Simulation summary

When trigonal La₂O₃(0001) with a tetragonal Ba₂OTe(001) overlayer is calculated with r2SCAN+rVV10, the work per unit area to separate the interface into two free surfaces is 0.49 J m-2, the shortest film–substrate distance is 2.66 angstrom and the interface dipole Δ is -0.58 eV. When an Al(111)/NaCl(110) (rock salt type) stack is calculated with r2SCAN+rVV10 with HSE06 band edges, the electron Schottky barrier is 2.42 eV. When Fd-3m YPt2(100) on P4/nmm WO3(001) is calculated with r2SCAN+rVV10 (remark: this method failed a lab check: work of separation), the work per unit area to separate the interface into two free surfaces is 2.92 J m-2. We ran r2SCAN+rVV10 on cubic Ca₃SnO(110) with a hcp Lu(10-11) overlayer (remark: this method failed a lab check: work of separation) and found that its work per unit area to separate the interface into two free surfaces is 1.03 J m-2. When hexagonal AgCoO₂(10-14) with a cubic RbGeI₃(110) overlayer is calculated with r2SCAN+rVV10, the work per unit area to separate the interface into two free surfaces is 1.22 J m-2, the shortest film–substrate distance is 1.84 angstrom and the interface dipole Δ is -0.33 eV. We ran r2SCAN+rVV10 on rock-salt MgO(100) with a cubic ZrRu(100) overlayer (remark: this method failed a lab check: work of separation) and found that its work per unit area to separate the interface into two free surfaces is 1.39 J m-2. When tetragonal Ta₂Si(101) with a rhombohedral PdCoO₂(0001) overlayer is calculated with r2SCAN+rVV10, the work per unit area to separate the interface into two free surfaces is 5.67 J m-2, the shortest film–substrate distance is 2.30 angstrom and the work function of the film minus that of the substrate is 0.37 eV. When a MoSi₂/AlSb(001) stack is calculated with r2SCAN with HSE06 band edges (remark: this method failed a lab check: a barrier's change between two contacts on one III–V crystal; this method failed a lab check: a barrier's change between two nitrides or other such compounds on Si or Ge), the electron Schottky barrier is 1.04 eV and the hole Schottky barrier is 0.53 eV.